{"compound": "wurtzite AlN", "space_group": "P63mc, No. 186", "system": "nitrogen self-interstitial next to a nitrogen self-interstitial, charge -1, spin 1/2, about C1 symmetry, nucleus: N with 1 N at 1.33 Å and 3 Al at 1.90 to 2.04 Å, part of the defect and with the most spin", "method": "PBEsol on HSE06 geometries", "isotropic ¹⁴N hyperfine coupling a [MHz]": 9.33, "axial ¹⁴N hyperfine coupling b (A∥ = a + 2b) [MHz]": 24.1, "quadrupole coupling eQVzz/h of ¹⁴N [MHz]": -4.79, "net spin on the atom (in its Voronoi cell) [electrons]": 0.413}